- amorphous Ga2O3, O atom (bonded to 3 Ga at 1.86 to 1.92 Å) (the lower in coupling of 2 such), defect-free, quenched sample 3: r2SCAN (remark: such values missed their lab check; a learned potential made the glass) quadrupole coupling C_Q of ¹⁷O 3.28 MHz, field-gradient asymmetry η 0.25